Simulation summary

When the reaction CHNH2* → CHNH* + H* on Al/Ir-terminated IrAl(110) is calculated with optB88-vdW//rev-vdW-DF2 (remark: the same calculation in rev-vdW-DF2 missed its lab check), the reaction barrier measured from the adsorbed reactant is 0.94 eV.
When the elementary step *CO2 → *CO + *O on tetragonal-phase MoSi2(110) with mixed Mo/Si termination is calculated with r2SCAN+rVV10//rev-vdW-DF2 (remark: the same calculation in rev-vdW-DF2 missed its lab check), the reaction barrier measured from the adsorbed reactant is 0.36 eV and the E_a,app (from the gas-phase reactant) is -0.76 eV.